Simulation summary

At the PBEsol level, CoPd3 [Pm-3m] shows a mean atomic volume of 14 A^3/atom. According to PW91, AuCuSnBi [P3m1] has a mean atomic volume of 23 A^3/atom.